Simulation summary

Within DD-RSH-CAM, AgMg2AlTe4 [I-42m] (under 1.5 GPa pressure) is found to have a computed band gap of 3.20 eV.

Within LDA+U, aluminum vanadate (AlVO4) [F-43m] is found to have a computed band gap of 3.48 eV.

Within B3LYP, Ag2ZnGeSe3S [Cm] is found to have a computed band gap of 1.22 eV.

Within DFT (PBEsol), Ba2ZnIn3 [Cm] is found to have a computed band gap of 0.00 eV.

zinc blende manganese telluride was studied in r2SCAN meta-GGA, where its computed band gap equals 0.70 eV. Measurements on MnTe (zincblende, F-43m) find a band gap of 3.18 eV (film, 10 K).

HfZrMoTe6 [P3m1] was studied in HSE12+SOC, where its computed band gap equals 0.00 eV.

ordered Cd0.375Hg0.25Zn0.375S [P3m1] (ε_biax = -3% in the (0001) plane) was studied in r²SCAN0, where its computed band gap equals 2.42 eV.

In4GeS3 [I4/mmm] was studied in r2SCAN meta-GGA, where its computed band gap equals 0.00 eV.

Within DSH, BaTiV2O8 [P-3m1] is found to have a computed band gap of 5.17 eV.

Within PBEsol+DMFT, Ni2Co3Pd [P-6m2] (-1.5% biaxial strain in the (11-20) plane) is found to have a computed band gap of 0.00 eV.

BeAg2TiS4 [I-42m] was studied in PBEsol+U, where its computed band gap equals 1.17 eV.

Within evGW0@r²SCAN, Rb2YSbTe4 [P2/m] (lattice fixed to that of K2YSbTe4) is found to have a computed band gap of 2.00 eV.

Within DFT (PBEsol), TiCd2 [P4/nmm] is found to have a computed band gap of 0.00 eV.

Hf2TiS6 [P-3m1] (+2% biaxial strain in (0001), no Poisson relaxation) was studied in rev-vdW-DF2, where its computed band gap equals 0.52 eV.

ordered Ga0.8Al0.2P [I-4] was studied in mBJ, where its computed band gap equals 2.44 eV.

Within DFT (PBEsol), Cs2P2SO5 [Imm2] (ε_biax = +1% in the (001) plane) is found to have a computed band gap of 4.10 eV.

CdI2-type hafnium disulfide (+1.5% biaxial strain in (0001), no Poisson relaxation) was studied in PBE0, where its computed band gap equals 2.81 eV. As measured, HfS2 (P-3m1) has a band gap of 1.96 eV (n-type).

ordered GaSe0.5S0.5 [R3m] was studied in HSE06+D3(BJ), where its computed band gap equals 2.07 eV.

Within HSE06 hybrid DFT, ordered PdSeI0.5Br1.5 [Pm] (lattice fixed to that of Pd2Te2IBr3) is found to have a computed band gap of 0.57 eV.

Within r2SCAN meta-GGA, TiCr5 [C2/m] (ε_biax = -1.6% in the (010) plane) is found to have a computed band gap of 0.00 eV.

Within HSE06 hybrid DFT, CoBiS4 [C2/m] is found to have a computed band gap of 0.00 eV.

Within HSE06 hybrid DFT, CsMgSbBr6 [P312] is found to have a computed band gap of 3.82 eV.

Li2AlRhO4 [P2/m] was studied in revM11, where its computed band gap equals 9.93 eV.

tin carbide (SnC) [R3m] was studied in DD-r²SCANH, where its computed band gap equals 1.59 eV.

Within DD-r²SCANH, Sr3Sc2O6 [I4/mmm] is found to have a computed band gap of 5.16 eV.

Within HSE06 hybrid DFT, ordered In0.75Al0.25P0.25As0.75 [R3m] (+3% uniaxial deformation along [1-100]) is found to have a computed band gap of 0.86 eV.

MgCd2WO6 [R3] was studied in HSE06 hybrid DFT, where its computed band gap equals 4.01 eV.

Within r2SCAN meta-GGA, Cs4BeP2 [R-3m] is found to have a computed band gap of 1.38 eV.

Within SCAN, ordered Mg0.5Hg0.5GeAs2 [I-4] (-1.2% uniaxial deformation along [001]) (remark: doubtful: the gap is so narrow that the bands may be crossed or inverted) is found to have a computed band gap of 0.08 eV.

Ta3Ru4Cu [Pmmm] was studied in WC, where its computed band gap equals 0.00 eV.

Within HSE06 hybrid DFT, AgZn2InO4 [I-42m] (-1% uniaxial strain along [110]) is found to have a computed band gap of 1.19 eV.

Hf2ZrCo3Ni3Ga3 [Imm2] was studied in HSE06 hybrid DFT, where its computed band gap equals 0.00 eV.